First-principles data

r2SCAN predicts that Al1 Ge1 Mn6 (C2/m) has a formation energy from the elements of -0.16 eV atom⁻¹. r2SCAN gives Al1 Fe1 Mn1 (P63/mmc) a crystal density of 5.71 g/cm^3, an energy relative to competing phases of 68 meV/atom, an E_coh of 3.99 eV atom⁻¹ and a DOS at the Fermi level of 0.28 per eV per atom. r2SCAN+rVV10 predicts that a (11-20) slab of BaSnF6 (barium hexafluorostannate) (R-3) has a surface energy of 0.41 J m⁻². r2SCAN predicts that Fe1 Ga6 Si2 (P-62m) has a max. atomic moment of 1.47 μB, a magnetization of 0.00 T, an unsigned degree of spin polarisation at EF of 0.00 % and an energy of the lowest non-ferromagnetic order relative to the ferromagnetic state of -26 meV per magnetic atom.